a shorted capacitor of wurtzite Al0.67Sc0.33N (0001) on Mo(110) and under Al(111), 8 cation planes thick, ordered alloy with zigzag chains of the rarer cation, bcc Mo and fcc Al strained to fit the film, abrupt single-domain model, polarized toward the top interface, planes counted from the interface that the polarization points away from | r2SCAN+rVV10 (remark: not checked against measurements) | density of states at the Fermi level in cation plane 1 0.042 per eV per cation | density of states at the Fermi level in cation plane 2 0.0046 per eV per cation | density of states at the Fermi level in cation plane 3 0.00059 per eV per cation | density of states at the Fermi level in cation plane 4 8.5e-05 per eV per cation | density of states at the Fermi level in cation plane 5 0.00016 per eV per cation | density of states at the Fermi level in cation plane 6 0.00076 per eV per cation
(001)-oriented polar orthorhombic Hf0.5Zr0.5O2 (space group Pca2_1) between short-circuited titanium-terminated TiN(111) electrodes, 8 cation planes thick, ordered alloy, rock-salt TiN strained to fit the film, abrupt single-domain model, polarization counted from cubic fluorite, polarized from bottom to top, with one added O atom between cation planes 1 and 2 from the bottom, one per 79 Å², neutral cell, planes counted from the interface that the polarization points away from | r2SCAN+rVV10 (remark: not checked against measurements; the film became distorted at an interface) | density of states at the Fermi level in cation plane 1 0.11 per eV per cation | density of states at the Fermi level in cation plane 2 0.0058 per eV per cation | density of states at the Fermi level in cation plane 3 0.00074 per eV per cation | density of states at the Fermi level in cation plane 4 7.6e-05 per eV per cation | density of states at the Fermi level in cation plane 5 0.00041 per eV per cation | density of states at the Fermi level in cation plane 6 0.0072 per eV per cation